[r²SCAN] a random hcp Ru0.833Mo0.167 alloy: mean Bader charge of Mo = 0.72 e, mean Bader charge of Ru = -0.14 e
[r²SCAN+rVV10] Mo:Hf₀.₅Zr₀.₅O₂, monoclinic P21/c, with Mo on 12.5% and compensating vacancies on 6.25% of the cation sites, stress-free, one quasi-random Zr14Hf12Mo4O64 cell: mean Bader charge of Mo = 2.82 e, mean Bader charge of Hf = 2.72 e, mean Bader charge of Zr = 2.68 e, mean Bader charge of O = -1.27 e